Computed values

r2SCAN gives BaCu5ZnP2 (P4/mmm) an absorption of a small sphere in water (400 to 700 nm) of 18 μm²/μm³ and an absorption of a small sphere in water (700 to 1350 nm) of 8.9 μm²/μm³.